DFT results

Crystal & Symmetry & System & Theory & Remark & Result \\
\hline
Co5Se8 & I-4m2 & neutral Co vacancy (6-fold site), 26-atom cell & r2SCAN+rVV10 & - & near-Fermi-level density of states (DOS, window half-width ≈ 0.4 eV) 0.525 states/eV per atom \\
Pt2B & Fddd & - & GGA-PBEsol & - & near-Fermi-level density of states (DOS, window half-width ≈ 0.4 eV) 0.301 states/eV per atom \\
intermetallic Mg$_6$IrZn & I4/mmm & - & HSE12s & - & near-Fermi-level density of states (DOS, window half-width ≈ 0.4 eV) 0.262 states/eV per atom \\
intermetallic Sc$_4$PtZn$_2$Ga & R-3m & - & r²SCAN & - & near-Fermi-level density of states (DOS, window half-width ≈ 0.4 eV) 0.514 states/eV per atom \\
B20 AlPt & P2$_1$3 & Cr substituting for Al, 1 of 16 replaced & HSE12s & - & near-Fermi-level density of states (DOS, window half-width ≈ 0.4 eV) 0.222 states/eV per atom; spin polarization near E$_F$ 14.86 %; net spin magnetic moment per cell 3.075 Bohr magnetons; largest on-site spin moment 3.636 Bohr magnetons \\
intermetallic CrMnAl & I4mm & Fe substituting for Cr, 1 of 9 replaced & r²SCAN & - & near-Fermi-level density of states (DOS, window half-width ≈ 0.4 eV) 0.645 states/eV per atom \\
calcium iron bismuth oxide (CaFe$_2$BiO$_6$) & R3 & Mn substituting for Fe (site 2 of 2), dopant: Mn, 12.5% & r2SCAN+rVV10 & - & near-Fermi-level density of states (DOS, window half-width ≈ 0.4 eV) 0.140 states/eV per atom; spin polarization near E$_F$ 44.01 %; net spin magnetic moment per cell 35 Bohr magnetons; largest on-site spin moment 3.753 Bohr magnetons \\
niobium nickel silicide (Nb$_2$Ni$_3$Si) & R-3m & neutral antisite Si on the Ni sublattice, supercell of 24 atoms & AM05 & - & near-Fermi-level density of states (DOS, window half-width ≈ 0.4 eV) 1.069 states/eV per atom \\
intermetallic Ca$_3$Pt$_2$Ga$_4$ & C2/m & Al substituting for Pt, 1 of 6 replaced & r²SCAN & - & near-Fermi-level density of states (DOS, window half-width ≈ 0.4 eV) 0.453 states/eV per atom \\
CaYCu2Ge2 & P-3m1 & neutral Cu vacancy, 24-atom cell & r2SCAN+SOC & - & near-Fermi-level density of states (DOS, window half-width ≈ 0.4 eV) 0.487 states/eV per atom \\
intermetallic Fe$_6$Co$_3$PtNi$_2$ & Imm2 & neutral antisite Pt on the Co sublattice (site 3 of 3), supercell of 36 atoms & r²SCAN & - & near-Fermi-level density of states (DOS, window half-width ≈ 0.4 eV) 0.773 states/eV per atom; spin polarization near E$_F$ -65.51 %; net spin magnetic moment per cell 69.58 Bohr magnetons; largest on-site spin moment 2.940 Bohr magnetons \\
intermetallic Ag$_5$Cu$_4$ & I4mm & - & GGA-PBEsol & doubtful: it relaxed to a cell whose proportions differ from the given one's by over 8% & near-Fermi-level density of states (DOS, window half-width ≈ 0.4 eV) 0.289 states/eV per atom \\
platinum zinc lead antimonide (Pt$_6$Zn$_2$Pb$_3$Sb) & Pm & - & GGA-PBEsol & - & near-Fermi-level density of states (DOS, window half-width ≈ 0.4 eV) 0.372 states/eV per atom; Voigt–Reuss–Hill shear modulus 35.46 GPa; Hill Young's modulus E$_H$ 96.81 GPa; highest zone-center phonon frequency of the computed cell 208.2 cm-1; alloy formation enthalpy from the Cmcm parent compounds Pt$_3$ZnSb$_2$ and Pt$_3$ZnPb$_2$ -2.743 meV/atom; Hill-averaged Poisson ratio 0.365 \\
Hf5IrNi2 & Fmmm & neutral Hf vacancy (15-fold site), 32-atom cell & HSE & - & near-Fermi-level density of states (DOS, window half-width ≈ 0.4 eV) 0.696 states/eV per atom \\
Ti7Bi & I4/mmm & Nb substituting for Ti (next to 4 Bi and 8 Ti), 1 in 28 & DFT-LDA & - & near-Fermi-level density of states (DOS, window half-width ≈ 0.4 eV) 1.409 states/eV per atom \\
cubic Laves phase PuRh$_2$ & - & Pd substituting for Rh, 1 of 16 replaced & GGA-PBEsol & - & near-Fermi-level density of states (DOS, window half-width ≈ 0.4 eV) 2.210 states/eV per atom; spin polarization near E$_F$ 76.32 %; net spin magnetic moment per cell 38.72 Bohr magnetons; largest on-site spin moment 4.802 Bohr magnetons \\
TiRh2Al8 & Immm & Ag substituting for Rh, 1 in 6 & HSE & - & near-Fermi-level density of states (DOS, window half-width ≈ 0.4 eV) 0.213 states/eV per atom \\
HfTa3C4 & I4/mmm & V substituting for Ta (site 1 of 2), 1 in 12 & HSE & - & near-Fermi-level density of states (DOS, window half-width ≈ 0.4 eV) 0.247 states/eV per atom \\
Zr3TiTe8 & C2/m & neutral Zr vacancy (site 1 of 2), 24-atom cell & r2SCAN+rVV10 & - & near-Fermi-level density of states (DOS, window half-width ≈ 0.4 eV) 0.488 states/eV per atom \\
As$_6$P$_9$S$_3$Sc$_{16}$Zr$_2$ & P1 & close dopant pair & r²SCAN & - & near-Fermi-level density of states (DOS, window half-width ≈ 0.4 eV) 0.253 states/eV per atom \\
intermetallic Ca$_2$Pt$_3$InGa$_4$ & C222 & - & HSE & - & near-Fermi-level density of states (DOS, window half-width ≈ 0.4 eV) 0.375 states/eV per atom \\
β-AuTi$_3$ & - & Ni substituting for Ti, 1 of 24 replaced & rev-vdW-DF2 & - & near-Fermi-level density of states (DOS, window half-width ≈ 0.4 eV) 1.103 states/eV per atom \\
Pt2Te3 & R-3m & - & rVV10 & - & near-Fermi-level density of states (DOS, window half-width ≈ 0.4 eV) 0.374 states/eV per atom \\
intermetallic Sr$_2$Ir$_3$PtGa$_4$ & P-4m2 & - & r²SCAN & - & near-Fermi-level density of states (DOS, window half-width ≈ 0.4 eV) 0.353 states/eV per atom \\